Calculated properties

crystal, symmetry, case, functional, calculated Eg [eV]
Co-Ni compound CoNi3, R-3m, +2.4% biaxial strain in the (0001) plane, DFT-LDA, 0.00
hafnium molybdenum germanide (HfMoGe), Pnma, +1% biaxial strain in the (010) plane, HISS, 0.00